Within r2SCAN meta-GGA, Ce3Si2B12 [Cmmm] is found to have a magnetic moment of 0.00 μB per atom.
Mn4Rh [I4/m] was studied in r2SCAN meta-GGA, where its magnetic moment equals 0.00 μB per atom.
BiCaLi [F-43m, No. 216] was studied in HSE06 hybrid DFT, where its magnetic moment equals 0.00 μB per atom.
Within r2SCANh, Ca6N3IF2 [P-3m1, No. 164] is found to have a magnetic moment of 0.00 μB per atom.
BeZnS2 [P3m1, No. 156] was studied in vdW-DF3-opt2, where its magnetic moment equals 0.00 μB per atom.
HgTl2GeTe4 [I-42m, No. 121] was studied in r2SCAN meta-GGA, where its magnetic moment equals 0.00 μB per atom.
NiPaSi [I41md, No. 109] was studied in r2SCAN meta-GGA, where its magnetic moment equals 0.00 μB per atom.
Within r2SCAN+rVV10, Zr2Te3I [P-3m1, No. 164] is found to have a magnetic moment of 0.00 μB per atom.
Within r2SCAN+rVV10, Bi3NF6 [Pbcm, No. 57] is found to have a magnetic moment of 0.00 μB per atom.
Within r2SCAN meta-GGA, Tl2CO3 [C2/m, No. 12] is found to have a magnetic moment of 0.00 μB per atom.
N3S4Br [P21/m, No. 11] was studied in r2SCAN+rVV10, where its magnetic moment equals 0.00 μB per atom.
Within GGA-PBE, Sc2O3 [C2/m, No. 12] is found to have a magnetic moment of 0.00 μB per atom.
Within r2SCAN meta-GGA, Ni3U2Si6 [Cmmm, No. 65] is found to have a magnetic moment of 0.00 μB per atom.
ZrPCl [Pmmn, No. 59] was studied in vdW-DF3-opt2, where its magnetic moment equals 0.00 μB per atom.
Within PBE+D3, (C3NSCl3)2(Cl2) [P-1] is found to have a magnetic moment of 0.00 μB per atom.
LaCuZnP2 [P3m1] was studied in GGA-PBE, where its magnetic moment equals 0.00 μB per atom.
Y2ZnTiO6 [P21/m] was studied in r2SCAN+U, where its magnetic moment equals 0.00 μB per atom.
Within r2SCAN+rVV10, AgBaF6 [P-1, No. 2] is found to have a magnetic moment of 0.00 μB per atom.
Within r2SCAN+rVV10, PdCl3 [C2/c, No. 15] is found to have a magnetic moment of 0.00 μB per atom.
Al2BeGd2Li [C2/m, No. 12] was studied in r2SCAN meta-GGA, where its magnetic moment equals 0.00 μB per atom.
Within r2SCAN meta-GGA, Li7AsF4 [P4/mmm, No. 123] is found to have a magnetic moment of 0.00 μB per atom.
Within r2SCAN+U, Fe4NiCuO8 [C2/m, No. 12] is found to have a magnetic moment of 0.21 μB per atom.
wulfenite (MoPbO4) was studied in r2SCAN+rVV10, where its magnetic moment equals 0.00 μB per atom.
ZrCo2Si2 [I4/mmm] was studied in GGA-PBE, where its magnetic moment equals 0.00 μB per atom.
Within GGA-PBE, Cs4CaSb2 [R-3m] is found to have a magnetic moment of 0.00 μB per atom.
Li4BO2I3 [P21, No. 4] was studied in GGA-PBE, where its magnetic moment equals 0.00 μB per atom.
Within r2SCAN meta-GGA, NbSbO4 [Cc] is found to have a magnetic moment of 0.00 μB per atom.
CaC2 [Cmc21, No. 36] was studied in r2SCAN meta-GGA, where its magnetic moment equals 0.00 μB per atom.
Within r2SCAN meta-GGA, Li2KF3 [Immm, No. 71] is found to have a magnetic moment of 0.00 μB per atom.
RbXeF5 [Cmc21, No. 36] was studied in r2SCAN meta-GGA, where its magnetic moment equals 0.00 μB per atom.
Hg4I7Br [Pmm2] was studied in r2SCAN+D3, where its magnetic moment equals 0.00 μB per atom.
Within r2SCAN+U, V2Rb7F11 [Cmmm, No. 65] is found to have a magnetic moment of 0.00 μB per atom.